Computed values

According to HSEsol, SiGe7 (#215) has a calculated band gap Eg of 0.80 eV.
At the LAK level, Cd4Te3Se (#215) shows a calculated band gap Eg of 1.05 eV.
According to r2SCAN+D3(BJ), BiAsSe2Te (#160) has a calculated band gap Eg of 0.60 eV.
At the PBE0@PBE level, a nanosheet of Al3In2GaSe6 shows a calculated band gap Eg of 3.44 eV.
At the PBE0@PBE level, Cd2SeTe (11-20) (#156) (thickness t = 4.4 Å) shows a calculated band gap Eg of 3.65 eV.
At the RPBE level, Cd5SSe4 (#160) shows a calculated band gap Eg of 0.81 eV.
According to PBE+D3, CdHgTe2 (#156) has a calculated band gap Eg of 0.00 eV.
According to HSEsol, Mg3ZnTeSe3 (#74) has a calculated band gap Eg of 1.25 eV.